Computed values

Calculations on the (110) surface of RuNi8 [I4/mmm] (10.5 Å film) with HSE06 yield a magnetic moment per atom of 1.01 μ_B/atom.

Calculations on a (110)-oriented surface of Pt5Ni4 [I4/mmm] (17.0 Å thin film) with r2SCAN yield a magnetic moment per atom of 0.62 μ_B/atom.

Calculations on a (10-10) film of Ti2NiAl3 (about 9 Å thick (on the ordered crystal's own axes), with Cu for the outermost Al) with HSE12 yield a magnetic moment per atom of 0.56 μ_B/atom.

With optB86b-vdW, we obtain for an ultrathin sheet of TaFeTe2 [P3m1] (2-layer stack) a magnetic moment per atom of 0.21 μ_B/atom.

Calculations on a (001)-oriented surface of CoPd2 [C2/m] (11.9 Å thin film) with PBEsol yield a magnetic moment per atom of 0.89 μ_B/atom.

Calculations on the (100) surface of Fe4Ni5 [I4/mmm] (3.8 Å film) with HSE06 yield a magnetic moment per atom of 1.84 μ_B/atom.

With PBEsol, we obtain for a (110)-oriented surface of Co2Ni [I4/mmm] (6.9 Å thin film) a magnetic moment per atom of 1.39 μ_B/atom.

Calculations on Co6Al5Ge [Cmmm] with BEEF-vdW yield a magnetic moment per atom of 0.14 μ_B/atom.